First-principles data

r²SCAN+SOC predicts that the CaRh$_2$GaSi(100) surface (space group P4/nmm, No. 129) (t$_{film}$ = 8.2 Å) has a γ$_{surf}$ of 1.4 J/m2.
HSE06 gives the IrPd$_5$(11-20) surface (space group P-6m2, No. 187) (t$_{film}$ = 6.8 Å) (remark: doubtful: it includes the strain energy of another functional's geometry) a γ$_{surf}$ of 1.6 J/m2.